Simulation summary

Formula  Symmetry  Functional  Result
CaLa2Bi3  No. 71  r2SCAN+rVV10  bare Drude plasma energy 2.70 eV; minimum principal-axis bare plasma energy ħω_p,min 2.30 eV; first (lowest) plasmon energy 12.32 eV; opaque-surface solar absorptance α_sol 62 %; luminous transmittance T_lum for a 10 nm thin film 47 %; width of the energy range where the principal components of Re ε differ in sign 0.00 eV
CrRh5Cu2  No. 139  r2SCAN meta-GGA  magnetic Curie temperature 534 K; magnetic ordering temperature in the mean-field approximation 662 K; paramagnetic Curie temperature θp 662 K; magnon bandwidth W 234 meV